Simulation summary

| formula | space group | case | method | remark | result |
|---|---|---|---|---|---|
| CrMoN | P4/nmm | on the lattice of NbCrN | LDA | - | D(E) averaged from about 0.2 eV below to about 0.2 eV above E_F 0.595 states/eV per atom |
| IrPdSi2 | Pmc21 | - | PBEsol | - | D(E) averaged from about 0.2 eV below to about 0.2 eV above E_F 0.205 states/eV per atom; Voigt–Reuss–Hill shear modulus 89.59 GPa; VRH-averaged elastic modulus E 233.8 GPa; Hill-averaged Poisson ratio 0.304; polycrystalline P-wave velocity 5.569 km/s; aggregate shear-wave velocity V_S 2.952 km/s |
| InCuAgY | F-43m | on the lattice of ScAgCuIn | SCAN | - | D(E) averaged from about 0.2 eV below to about 0.2 eV above E_F 0.289 states/eV per atom; average electron speed at the Fermi level 7.803 10⁵ m/s |
| Al5MoSc2 | I4mm | on the lattice of Sc2MoGa5 | r2SCAN+rVV10 | - | D(E) averaged from about 0.2 eV below to about 0.2 eV above E_F 0.431 states/eV per atom |
| MoNi | Pmma | on the lattice of MoIr | PBEsol | - | D(E) averaged from about 0.2 eV below to about 0.2 eV above E_F 1.064 states/eV per atom; average electron speed at the Fermi level 2.766 10⁵ m/s |
| ZnCuAgSc | F-43m | - | LAK | - | D(E) averaged from about 0.2 eV below to about 0.2 eV above E_F 0.586 states/eV per atom; average electron speed at the Fermi level 5.329 10⁵ m/s |
| Ir2Ru | I4/mmm | - | rSCAN | - | D(E) averaged from about 0.2 eV below to about 0.2 eV above E_F 0.811 states/eV per atom; average electron speed at the Fermi level 6.685 10⁵ m/s |
| Ni3Si | I4/mmm | on the lattice of Ni3Ge | r2SCAN+rVV10 | - | D(E) averaged from about 0.2 eV below to about 0.2 eV above E_F 0.669 states/eV per atom; average electron speed at the Fermi level 3.528 10⁵ m/s; largest on-site spin moment 0.000 μ_B |
| Al3W | P4/mmm | - | r2SCAN | doubtful | D(E) averaged from about 0.2 eV below to about 0.2 eV above E_F 0.428 states/eV per atom; average electron speed at the Fermi level 6.445 10⁵ m/s |
| Pb4CGe3 | P-4m2 | +1.5% biaxial strain in the (001) plane | vdW-DF3-opt2 | - | D(E) averaged from about 0.2 eV below to about 0.2 eV above E_F 0.266 states/eV per atom; E(ε) − E(0) 2.257 meV per atom; mean in-plane stress (negative in compression) 0.831 GPa |
| CdAu3Y4 | P4/mmm | on the lattice of Y4Au3Zn | HSE06 | - | D(E) averaged from about 0.2 eV below to about 0.2 eV above E_F 0.457 states/eV per atom |
| TaHfSi2CGe3 | Cm | - | LDA | - | D(E) averaged from about 0.2 eV below to about 0.2 eV above E_F 0.398 states/eV per atom |
| GaW2C | R3m | -1.2% biaxial strain in the (0001) plane | rMS-RPBEl | - | D(E) averaged from about 0.2 eV below to about 0.2 eV above E_F 0.612 states/eV per atom; average electron speed at the Fermi level 4.056 10⁵ m/s; E(ε) − E(0) 1.837 meV per atom; mean in-plane stress (negative in compression) -1.364 GPa |
| CuAu2Si | P4/mmm | - | PBEsol | - | D(E) averaged from about 0.2 eV below to about 0.2 eV above E_F 0.289 states/eV per atom; average electron speed at the Fermi level 9.434 10⁵ m/s; Voigt–Reuss–Hill shear modulus 24.40 GPa; VRH-averaged elastic modulus E 69.43 GPa; elastic tensor component C11 157.1 GPa; elastic tensor component C12 140.7 GPa |
| Ir6SiGe | I-42m | +1.5% uniaxial strain along [001] | r2SCAN+SOC | - | D(E) averaged from about 0.2 eV below to about 0.2 eV above E_F 0.539 states/eV per atom; E(ε) − E(0) 3.511 meV per atom; σ_uniaxial (tensile > 0) 5.301 GPa |
| ordered GaSb0.75P0.25 | P-43m | -4.5% uniaxial strain along [111] | AM05+SOC | - | D(E) averaged from about 0.2 eV below to about 0.2 eV above E_F 0.043 states/eV per atom |
| CuAu | Pm-3m | - | OFR2 | - | D(E) averaged from about 0.2 eV below to about 0.2 eV above E_F 0.288 states/eV per atom; average electron speed at the Fermi level 12.43 10⁵ m/s |
| MoNb2Zr | P4/mmm | - | r2SCAN | - | D(E) averaged from about 0.2 eV below to about 0.2 eV above E_F 1.161 states/eV per atom; average electron speed at the Fermi level 4.332 10⁵ m/s; ħω_p (directional average) 6.069 eV; in-plane Drude plasma frequency 6.332 eV; ω_p ∥ c 5.504 eV; direction-averaged ρλ 7.100 10⁻¹⁶ Ω m² |
| CdPb2SSe2 | I4mm | - | rev-vdW-DF2 | - | D(E) averaged from about 0.2 eV below to about 0.2 eV above E_F 0.073 states/eV per atom |
| Cd3Zn2Al | Cmmm | - | r2SCAN | - | D(E) averaged from about 0.2 eV below to about 0.2 eV above E_F 0.273 states/eV per atom |
| SnIrSe4 | C2/m | +0.8% biaxial strain in the (100) plane | r2SCAN+D3(BJ) | - | D(E) averaged from about 0.2 eV below to about 0.2 eV above E_F 0.626 states/eV per atom; E(ε) − E(0) 1.401 meV per atom; mean in-plane stress (negative in compression) 1.247 GPa |
| TaZrSi | I4/mmm | - | optB86b-vdW | - | D(E) averaged from about 0.2 eV below to about 0.2 eV above E_F 0.512 states/eV per atom; total-energy difference E − E_P4/nmm -7.65 meV per atom |
| Zr2CuN | R-3m | - | LAK | - | D(E) averaged from about 0.2 eV below to about 0.2 eV above E_F 0.372 states/eV per atom; average electron speed at the Fermi level 4.286 10⁵ m/s |
| InTiSeS | R3m | on the lattice of ZrInSeS | LDA | - | D(E) averaged from about 0.2 eV below to about 0.2 eV above E_F 0.718 states/eV per atom; average electron speed at the Fermi level 2.939 10⁵ m/s |
| Y3N2 | P-3m1 | - | HSE06 | - | D(E) averaged from about 0.2 eV below to about 0.2 eV above E_F 0.248 states/eV per atom |
| La2TiNbGe2 | P-4m2 | +1% biaxial strain in the (001) plane | HSE06 | - | D(E) averaged from about 0.2 eV below to about 0.2 eV above E_F 0.565 states/eV per atom; E(ε) − E(0) 2.480 meV per atom; mean in-plane stress (negative in compression) 1.609 GPa |
| Ga3Fe4 | I4/mmm | - | LDA | - | D(E) averaged from about 0.2 eV below to about 0.2 eV above E_F 0.536 states/eV per atom; spin polarization P close to the Fermi level -25.40 %; largest on-site spin moment 2.444 μ_B |
| Mn3VNb2 | P4/mmm | +3% biaxial strain in the (110) plane | PBEsol | - | D(E) averaged from about 0.2 eV below to about 0.2 eV above E_F 0.423 states/eV per atom; E(ε) − E(0) 24.82 meV per atom; mean in-plane stress (negative in compression) 9.347 GPa |
| W2VC2Si | Cm | - | LDA | - | D(E) averaged from about 0.2 eV below to about 0.2 eV above E_F 0.546 states/eV per atom |
| Au5Pt | Cmmm | -3.6% biaxial strain in the (100) plane | LDA | - | D(E) averaged from about 0.2 eV below to about 0.2 eV above E_F 0.277 states/eV per atom |
| Si2Al | P4/mmm | - | r2SCAN | - | D(E) averaged from about 0.2 eV below to about 0.2 eV above E_F 0.372 states/eV per atom; average electron speed at the Fermi level 10.55 10⁵ m/s; ħω_p (directional average) 10.85 eV; in-plane Drude plasma frequency 10.97 eV; ω_p ∥ c 10.62 eV; direction-averaged ρλ 5.886 10⁻¹⁶ Ω m² |
| CoTa4Si | I422 | +0.8% uniaxial strain along [110] | PBEsol | - | D(E) averaged from about 0.2 eV below to about 0.2 eV above E_F 0.899 states/eV per atom; E(ε) − E(0) 0.979 meV per atom; σ_uniaxial (tensile > 0) 2.413 GPa |